Task: estimate the MACE-MPA-0 (machine-learned potential) result for trigonal HfMoN3Zr in P3m1 (+2.4% biaxial strain in the (0001) plane, other dimensions held).
Answer: energy relative to the unstrained cell 23.34 meV/atom and mean in-plane stress, positive in tension 12.93 GPa

Task: estimate the SevenNet-l3i5 (machine-learned potential) result for monoclinic ordered Sn0.25Si1.25Ge0.5C in Cm (+0.75% biaxial strain in the (010) plane).
Answer: energy relative to the unstrained cell 1.198 meV/atom and mean in-plane stress, positive in tension 1.746 GPa

Task: estimate the PET-OMAD-S+D3(BJ) (machine-learned potential) result for rhombohedral Ga5In2P7 in R3m (+4.5% uniaxial strain along [1-100]).
Answer: energy relative to the unstrained cell 13.85 meV/atom and uniaxial stress, positive in tension 4.734 GPa

Q: What does DFT (PBE) give for rhombohedral AlMgO4Sc in R3m (+1% biaxial strain in the (0001) plane)?
A: The energy relative to the unstrained cell is 1.802 meV/atom and the mean in-plane stress, positive in tension is 2.780 GPa.

Task: estimate the PET-OMat-S (machine-learned potential) result for tetragonal FeZr2 (+1% uniaxial strain along [100]).
Answer: energy relative to the unstrained cell 0.320 meV/atom and uniaxial stress, positive in tension 0.487 GPa

Task: estimate the PET-OMAD-S (machine-learned potential) result for monoclinic GeO6Si2 in C2 (-2% uniaxial strain along [001]).
Answer: energy relative to the unstrained cell 1.413 meV/atom and uniaxial stress, positive in tension -1.750 GPa

Task: estimate the DFT-LDA result for wurtzite cadmium selenide in P63mc (+2.25% shear strain between [11-20] and [1-100]).
Answer: energy relative to the unstrained cell 0.662 meV/atom and shear stress 0.347 GPa

Q: What does DFT (PBE) give for Co2GeSi in P21 (-1.6% biaxial strain in the (100) plane)?
A: The energy relative to the unstrained cell is 6.279 meV/atom and the mean in-plane stress, positive in tension is -5.336 GPa.

Q: What does DFT (PBE) give for monoclinic ordered PbS0.8Se0.2 in C2/m (-1.5% biaxial strain in the (001) plane)?
A: The energy relative to the unstrained cell is 4.195 meV/atom and the mean in-plane stress, positive in tension is -1.576 GPa.

Q: What does DFT (PBE) give for 4H-SiC in P63mc (-2.4% biaxial strain in the (0001) plane)?
A: The energy relative to the unstrained cell is 23.29 meV/atom and the mean in-plane stress, positive in tension is -15.42 GPa.

Task: estimate the DFT (PBEsol) result for rhombohedral ordered Ga0.6Al0.4As0.8Sb0.2 in R3m (-0.8% biaxial strain in the (0001) plane).
Answer: energy relative to the unstrained cell 1.460 meV/atom and mean in-plane stress, positive in tension -1.161 GPa

Q: What does PET-OMAD-S (machine-learned potential) give for tetragonal AlCoRuTa in P4mm (+1.5% biaxial strain in the (001) plane)?
A: The energy relative to the unstrained cell is 7.898 meV/atom and the mean in-plane stress, positive in tension is 6.113 GPa.